DFT results

the lutetium gallium aluminum oxide LuGaAl₂O₆ [R3m] was studied in r²SCAN (remark: without LO-TO splitting), where its maximum zone-center phonon frequency (no LO-TO splitting) equals 733 1/cm.
Fr2MoOI5 [I4mm] was studied in PBEsol (remark: not the ground state), where its ΔE_f equals -1.21 eV atom⁻¹.
Within MACE-MPA-0 (machine-learned potential), KTlGe2Br6 [R3] is found to have a ΔE_f of -1.04 eV atom⁻¹.
Hg₃S₂Se [Immm] (lattice fixed to that of Cd₃S₂Se) was studied in HSE06, where its lowest optical phonon frequency at Γ (imaginary shown as negative) equals -81.94 1/cm.